triclinic Cu₃AuIn₄Te₈ (P1, #1) by r²SCAN+rVV10 → cell volume per atom 30.5 A^3/atom
triclinic Y₁₆Al₁₅MoO₄₈ (111̄) (P1̄, #2) by r2SCAN → E_surf 1.63 J m⁻²
hexagonal Co₂CuSnGe (P6̄m2, #187) by r²SCAN+rVV10 → shear modulus 54 GPa, E 143 GPa
ScHfN2 (R-3m) by r2SCAN → shear modulus 186 GPa, E 444 GPa
monoclinic Rb₃Bi₂I₆Br₃ (P2₁/c, #14) by r²SCAN+rVV10 → cell volume per atom 41.8 A^3/atom
CaSnO3 (Pnma) by r2SCAN → surface V_O formation energy 2.49 eV
chalcopyrite AgInS2 (I-42d) by r²SCAN with spin-orbit coupling → valence-band-edge spin splitting calculated with r²SCAN 0.000 meV, r2SCAN k-linear spin-splitting coefficient at the VBM 0.08 eV Å, relative weight of the Rashba component in the r2SCAN valence-band-edge spin texture 0.00 %, r2SCAN share of the spin texture along one axis near the VBM 50 %, r2SCAN overall share of valence-band-edge spins along a single axis 50 %
tetragonal YRh₂Ge₂ (I4/mmm, #139) by r2SCAN → density 8.39 g/cc, signed distance to the hull of all other phases (positive above) -40 meV per atom, E_coh 5.50 eV/atom, DOS at EF 0.48 per eV per atom
tetragonal LiNiNbO₄ (P4₃22, #95) by r²SCAN+U → density 4.87 g/cc, signed distance to the hull of all other phases (positive above) 45 meV per atom
SrAg8Al4 (I4/mmm) by r²SCAN+rVV10 → E_form -0.17 eV/atom
orthorhombic Y₃Ir₃Al (130) (Cmcm, #63) by r2SCAN → E_surf 1.43 J m⁻²
monoclinic HfTa₂Se₆ (201̄) (C2/m, #12) by r²SCAN+D4 → E_surf 0.14 J m⁻²
BiInO4 (P2/c) by r2SCAN → E_form -1.30 eV/atom
LiNb2O5 (Cmmm), (110) surface by r2SCAN → E_surf 0.52 J m⁻²
perovskite YScO₃ by G0W0@r²SCAN (with r²SCAN's spin-orbit coupling added) → calculated direct bandgap Eg,dir (G0W0 with SOC) 7.15 eV, calculated difference between the direct and fundamental band gaps (G0W0+SOC) 0.04 eV
tetragonal Nb₅W₂ (I4/mmm, #139) by r2SCAN → shear modulus 46 GPa, E 129 GPa
orthorhombic Ba₂ZnSe₃ (Pnma, #62) by HSE06 → calculated Eg^dir 2.65 eV, calculated band gap in the presence of spin-orbit coupling 2.51 eV
β-Sn₂P₂O₇ (P1̄, #2) by r2SCAN → shear modulus 14 GPa, E 33 GPa
orthorhombic TlSr₇Mg₁₆O₂₄ (Fmmm, #69) by r2SCAN → shear modulus 72 GPa, E 180 GPa
tetragonal Ca₃Al₂O₆ (I4/mmm, #139) by r²SCAN+rVV10 → energy separation to the next conduction band at the CBM 1.24 eV, minimum energy spacing between the highest and second-highest valence bands near the band edge 0.17 eV, effective hole mass mh* along the direction of smallest mass 0.71 m₀, splitting between the spin-up and spin-down valence band maxima 0.00 eV, energy separation between the highest and second-highest valence bands at the VBM k-point 0.20 eV
monoclinic AgZnInS₃ (Cm, #8) by an optimally tuned hybrid (PBE-based) → tuned short-range Hartree–Fock exchange fraction 28.1 %, mean-square spread of the Wannier orbital chosen for optimal tuning 2.15 Å²
rhombohedral Bi₂MgSnO₆ (R3, #146) by HSE06 → cell volume per atom 13.5 A^3/atom
BiMn2O6 (P-31m) by r2SCAN → bulk modulus B0 163 GPa
monoclinic Y₄BBr₅ (C2/m, #12) by r2SCAN → total magnetic moment per atom 0.00 μB/atom
triclinic Bi₃Ta₁₃O₃₆ (P1, #1) by r2SCAN → cell volume per atom 12.8 A^3/atom
rhombohedral Mg₃TeO₆ (112̄0) (R3̄, #148) by r2SCAN (remark: about 0.6 eV more on a face of like energy) → E_vac − E_CBM (semilocal DFT) 2.15 eV, depth of the valence band maximum below the vacuum level in semilocal DFT 6.15 eV
orthorhombic Ba₂CdS₃ (Pnma, #62) by r²SCAN+rVV10 → density 4.79 g/cc, signed distance to the hull of all other phases (positive above) -28 meV per atom, E_coh 4.42 eV/atom
orthorhombic Dy₃NSe₃ (Pnma, #62) by HSE06 (remark: 4f levels left out) → calculated Eg^dir 1.90 eV
ScAl3 (P63/mmc) by r²SCAN, from the Fermi surface → ⟨ħω_p⟩ 5.04 eV
tetragonal CsAlTe₂ (I4/mcm, #140) by r²SCAN+rVV10 → static relative permittivity εr screening a point charge 7.6
VF3 (R-3c) by r²SCAN+rVV10 → total magnetic moment per atom 0.50 μB/atom
orthorhombic Pr₃NSe₃ (Pnma, #62) by r²SCAN+rVV10 → energy separation to the next conduction band at the CBM 0.49 eV, minimum energy spacing between the highest and second-highest valence bands near the band edge 0.05 eV, effective hole mass mh* along the direction of smallest mass 0.55 m₀, highest hole effective mass in any crystal direction 1.56 m₀, splitting between the spin-up and spin-down valence band maxima 0.00 eV, energy separation between the highest and second-highest valence bands at the VBM k-point 0.13 eV